First-principles data

HfV4N5 [I4/m, No. 87] by PBEsol → mean atomic volume 9 Å³ per atom